DFT results

## IrCo3Si8 (Cmmm)
GGA-PBE results
density of states N(E) averaged over approximately E$_{F}$ ± 0.4 eV: 0.319 states/eV per atom

## C15 CaNi$_{2}$, at p = 1.5 GPa
GGA-PBE results
V/N: 15.3 Å3/atom

## monoclinic ZrI$_{4}$ (P2/c), +2.4% uniaxial deformation along [100]
DFT-LDA results
strain energy per atom: 0.983 meV/atom
applied uniaxial stress (σ > 0 for tension): 0.328 GPa

## ordered WSe$_{1.5}$S$_{0.5}$, 2D slab, +2% in-plane biaxial strain
r2SCAN+rVV10 results
CBM effective mass: 0.30 m₀